r²SCAN+rVV10 gives CsReO2F4 (No. 8) a total magnetic moment per atom of 0.00 Bohr magnetons per atom.
HSE06+D3 predicts that SrCd2I6 (R-3m) has a total magnetic moment per atom of 0.00 Bohr magnetons per atom.
r²SCAN+rVV10 predicts that LiGaGe (No. 186) has a total magnetic moment per atom of 0.00 Bohr magnetons per atom.
r²SCAN+U gives MnMoO4 (No. 65) a total magnetic moment per atom of 0.83 Bohr magnetons per atom.
HSE06 predicts that Ag2Hf3O7 (No. 173) has a total magnetic moment per atom of 0.00 Bohr magnetons per atom.
r²SCAN+U gives TiBO3 (No. 15) (remark: the magnetic order is undecided) a total magnetic moment per atom of 0.20 Bohr magnetons per atom.
r²SCAN+rVV10 predicts that HfNbSCl7 (No. 2) has a total magnetic moment per atom of 0.00 Bohr magnetons per atom.
r²SCAN+rVV10 gives Na2GdAcTe4 (No. 66) a total magnetic moment per atom of 0.00 Bohr magnetons per atom.
r2SCAN predicts that Sr2PbZrO5 (No. 46) has a total magnetic moment per atom of 0.00 Bohr magnetons per atom.
r2SCAN gives Li2GeAs (No. 166) a total magnetic moment per atom of 0.00 Bohr magnetons per atom.
r2SCAN gives palmierite-type Ba3Nb2O8 (No. 166) a total magnetic moment per atom of 0.00 Bohr magnetons per atom.
PBE predicts that Zr5Pt3 (P63/mcm) has a total magnetic moment per atom of 0.00 Bohr magnetons per atom.
r2SCAN predicts that Mn5Ni2Zn2Al (No. 12) has a total magnetic moment per atom of 2.03 Bohr magnetons per atom.
r2SCAN gives NaTlTaF7 (No. 63) a total magnetic moment per atom of 0.00 Bohr magnetons per atom.
PBE predicts that MnPdF6 (No. 148) has a total magnetic moment per atom of 0.00 Bohr magnetons per atom.
PBE0 predicts that alpha-LiGaO2 has a total magnetic moment per atom of 0.00 Bohr magnetons per atom.